DFT-r2SCAN run on Au₆AsPS₆ [#146] (remark: doubtful: it includes the strain energy of another functional's geometry) finished: energy of mixing from Au3PS3 and Au3AsS3 in the R3c structure = 0.336 meV/atom